Simulation summary

DFT (PBEsol) predicts that GaIn5P6 in P3m1, no. 156 (under biaxial strain of +2% in the (0001) plane, other dimensions fixed) has an energy relative to the unstrained cell of 9.518 meV/atom and a mean in-plane stress, positive in tension of 2.986 GPa.